{"compound": "rhombohedral dibarium nitride (Ba2N)", "space_group": "R-3m", "system": "(11-20) facet, 10.1-Å-thick slab", "method": "DFT (PBE)", "surface energy [J/m2]": 0.26}
{"compound": "trigonal BeZnO2", "space_group": "P3m1", "system": "(11-20) facet, 4.5-Å-thick slab", "method": "SevenNet-l3i5 (machine-learned potential)", "surface energy [J/m2]": 0.69}
{"compound": "alpha-cristobalite GeO2", "space_group": "P41212", "system": "(001) surface, 9.0 Å film", "method": "DFT (PBEsol)", "surface energy [J/m2]": 1.61}
{"compound": "monoclinic HfTiGe2Si2", "space_group": "C2", "system": "(1 0 0) facet, 6.5-Å-thick slab", "method": "DFT (PBE)", "remark": "doubtful: it includes the strain energy of another functional's geometry", "surface energy [J/m2]": 1.58}
{"compound": "rhombohedral CdGa4As4Se", "space_group": "R3m", "system": "(11-20) facet, 8.2-Å-thick slab", "method": "MACE-MPA-0 (machine-learned potential)", "surface energy [J/m2]": 0.46}
{"compound": "CrSi2", "space_group": "P6422", "system": "(0001) surface, 8.4 Å film", "method": "DFT-LDA", "remark": "doubtful: it includes the strain energy of another functional's geometry", "surface energy [J/m2]": 2.24}
{"compound": "RhCo", "space_group": "C2/m", "system": "(001) surface, 11.8 Å film", "method": "SevenNet-0 (machine-learned potential)", "surface energy [J/m2]": 1.83}
{"compound": "NiAu", "space_group": "P4/mmm", "system": "(110) surface, 6.3 Å film", "method": "EAM (force field)", "surface energy [J/m2]": 1.30}
{"compound": "tetragonal zirconia (ZrO2)", "space_group": "P4_2/nmc", "system": "(1 0 0) facet, 10.8-Å-thick slab", "experimental value": "ZrO2 (tetragonal, P42/nmc): mean surface energy = 0.9 J/m² (nanostructure, surface enthalpy, nanocrystalline samples, area from XRD crystallite size, oxide melt solution calorimetry)", "method": "DFT (PBEsol)", "surface energy [J/m2]": 1.18}
{"compound": "Sc3InAlN5", "space_group": "I4mm", "system": "(110) surface, 4.5 Å film", "method": "PET-OMat-S (machine-learned potential)", "surface energy [J/m2]": 0.93}
{"compound": "trigonal dititanium carbide", "space_group": "R-3m", "system": "(11-20) facet, 7.6-Å-thick slab", "method": "PBE+rVV10L", "remark": "doubtful: it includes the strain energy of another functional's geometry", "surface energy [J/m2]": 3.19}
{"compound": "TaNbN2", "space_group": "P-6m2", "system": "(11-20) surface, 5.9 Å film", "method": "PET-OMat-S (machine-learned potential)", "surface energy [J/m2]": 2.18}